A (110)-oriented surface of tetragonal RbAlO2 (rubidium aluminate) (I-42d, no. 122) (film 11.9 angstroms in thickness) was studied in r²SCAN, where its electron affinity equals 1.31 eV. monoclinic ordered Sn0.5Ge0.5O2(001) (C2/m, no. 12) (film 14.8 angstroms in thickness) was studied in r²SCAN+D3(BJ), where its surface energy equals 0.76 J/m2. A N dopant on an O site (NO) (site 1 of 2) in rhombohedral La3YO6 (R-3, no. 148) (on 1 of 24 sublattice sites) was studied in GGA-PBEsol, where its net spin moment of the cell equals 1 μB and its largest spin moment on one atom equals 0.663 μB. Within GGA-PBEsol, a neutral In-site vacancy (VIn) in hexagonal Zr2In (P63/mmc, no. 194) (36-atom supercell) is found to have a density of states within about 0.4 eV of the Fermi level of 1.128 states/eV per atom. Within r²SCAN, rhombohedral Au2Ag2In (R3m, no. 160) is found to have a lattice constant a of 3.014 Å and a lattice constant c of 35.36 Å. A sheet of triclinic Sn3Se2S4 (P-1, no. 2) (1 monolayer) was studied in r²SCAN+D3(BJ), where its cleavage energy equals 0.28 J/m2. Within r²SCAN, Ir2MnTe6 (C2/m) is found to have a density of states within about 0.2 eV of the Fermi level of 0.372 states/eV per atom, a spin polarisation near the Fermi level of 9.48 % and a largest spin moment on one atom of 3.795 μB. Within HSE, Co substituting for Pt (next to 3 In and 9 Pt) in Pt5In (P-62m) (20% Co) is found to have a density of states within about 0.4 eV of the Fermi level of 0.465 states/eV per atom, a spin polarisation near the Fermi level of -16.54 %, a net spin moment of the cell of 2.09 μB and a largest spin moment on one atom of 2.115 μB. Within r²SCAN, FeCoSb4 (P2/m) is found to have a density of states within about 0.2 eV of the Fermi level of 0.209 states/eV per atom, a spin polarisation near the Fermi level of -19.05 % and a largest spin moment on one atom of 0.823 μB. Within GGA-PBEsol, the (010) surface of Mn2TiS4 (C2/m) (4.9 Å film) is found to have a work function of 5.12 eV. Within r²SCAN+rVV10, a neutral Sn antisite on the Sb site (SnSb) in orthorhombic MnSnSb2O8 (Cmmm, no. 65) (24-atom supercell) (remark: not the ground state) is found to have a density of states within about 0.4 eV of the Fermi level of 0.124 states/eV per atom, a spin polarisation near the Fermi level of 92.50 %, a net spin moment of the cell of 8.982 μB and a largest spin moment on one atom of 4.104 μB. orthorhombic YAg2Al2 (Fmmm, no. 69) was studied in HSE, where its volume equals 20.2 Å³/atom. Within r²SCAN+rVV10, a Na dopant on a Li site (NaLi) (4-fold site) in monoclinic ordered K0.4Li0.6I (C2/m, no. 12) (on 1 of 9 sublattice sites) is found to have a substitution energy of 0.09 eV. Within r²SCAN, Cl substituting for O in CaOF (C2/m) (1 in 8) is found to have a net spin moment of the cell of 1 μB and a largest spin moment on one atom of 0.755 μB. rhombohedral Zr3NbN4(11-20) (R-3m, no. 166) (film 6.4 angstroms in thickness) was studied in GGA-PBEsol, where its work function equals 3.02 eV. Within MACE-MPA-0 (machine-learned potential), hexagonal BaPt (P63/mmc, no. 194) is found to have a formation energy of -0.75 eV/atom. Within vdW-DF-cx, hexagonal Mg3Sc3CuGe2(10-10) (P-62m, no. 189) (film 18.1 angstroms in thickness) is found to have a work function of 3.36 eV. Within GW (G0W0 from r²SCAN), orthorhombic InAlSe3 (Cmc21, no. 36) is found to have a calculated widest gap near the Fermi level of 2.046 eV and a calculated gap between filled and empty levels of 2.046 eV. A (001) film of Ag4Cu (~9 Å thick ({111} of the parent cubic lattice)) was studied in HSE, where its density of states within about 0.2 eV of the Fermi level equals 0.267 states/eV per atom. A Ca dopant on a Ba site (CaBa) in orthorhombic Ba2Au4Ga3Sb (C222, no. 21) (on 1 of 6 sublattice sites) was studied in HSE, where its density of states within about 0.4 eV of the Fermi level equals 0.394 states/eV per atom. Within r²SCAN, a neutral Si-site vacancy (VSi) (4-fold site) in trigonal YAlSi2 (P-3m1, no. 164) (relative to the pure elements, supercell of 32 atoms) (remark: doubtful) is found to have a formation energy of 1.64 eV. Within r²SCAN, the (11-20) surface of In3AlAs2Sb2 (P3m1) (4.4 Å film) is found to have a mean distance to the nearest neighbour of 2.594 Å, a distance between the film's outermost nuclei of 3.147 Å and a shortest distance between two atoms of 2.403 Å. Within rVV10, a Si dopant on an O site (SiO) in trigonal SrRu2O6 (P-31m, no. 162) (with 5.56% silicon) (remark: doubtful: a missing or small moment may come from starting with too little spin, or none) is found to have a net spin moment of the cell of 0.001 μB and a largest spin moment on one atom of 0.002 μB. Within HSE, tetragonal HgGa2Po4(101) (I-42m, no. 121) (film 11.0 angstroms in thickness) is found to have an electron affinity of 4.05 eV. Within SCAN, cubic BaPbHfZrO6 (F-43m, no. 216) (remark: doubtful) is found to have a hole mass (harmonic mean over directions) of 1.586 m_e. tetragonal Nb2Si(100) (I4/mcm, no. 140) (film 6.1 angstroms in thickness) was studied in HSE, where its calculated band gap equals 0.00 eV. Within GGA-PBEsol, tetragonal Cs2NbCl4I2 (I4/mmm, no. 139) is found to have a density of states within about 0.2 eV of the Fermi level of 1.125 states/eV per atom, a shear modulus (Hill average) of 6.24 GPa, a Young's modulus (Hill average) of 15.78 GPa, an elastic constant C11 of 22.77 GPa, an elastic constant C12 of 6.38 GPa and an elastic constant C13 of 7.65 GPa. Ba2Cu3Se2O2 (I4/mmm) was studied in MACE-MPA-0 (machine-learned potential), where its lowest optical phonon at the zone centre (negative if imaginary) equals -55.97 cm⁻¹. Within HSE12s, the (110) surface of Hf4CN3 (P4/mmm) (4.5 Å film) is found to have a calculated band gap of 0.00 eV. A neutral Cs-site vacancy (v_Cs) in orthorhombic CsVSe3 (C2221, no. 20) (40-atom supercell) was studied in r²SCAN, where its mean outward shift of the defect site's first shell of neighbours equals -0.001 Å and its largest shift of a host atom equals 0.055 Å. Within HSE, tetragonal zircon bismuth vanadate(100) (film 11.0 angstroms in thickness) is found to have an ionization potential of 8.18 eV. Within GGA-PBEsol, tetragonal Ti2VGe2 (P4/mbm, no. 127) is found to have a density of states within about 0.4 eV of the Fermi level of 0.651 states/eV per atom.